Calculations on the Ru_Mo–S_Mo defect pair in molybdenum (space group Im$\bar{3}$m) (108-site cell, d = 3.00 Å (sites 2.73 Å apart), no host neighbours in common) with r²SCAN yield a d$_{min}$(S-Mo) of 2.50 angstrom and a distance of the sulfur atom from its nominal lattice position of 0.23 angstrom.

With r²SCAN, we obtain for the bound S–vacancy pair, with the vacancy on the Mo site, in dimolybdenum carbide (space group Pbcn) (S surrounded by 4 Mo and 2 C, with matrix C pushed off the regular sites) a d$_{min}$(S-Mo) of 2.39 angstrom, a d$_{min}$(S-C) of 2.79 angstrom, a d(S–V_Mo) with the vacancy at the nearest ideal Mo site of 0.95 angstrom and a shortest S–V_C distance of 1.2 angstrom.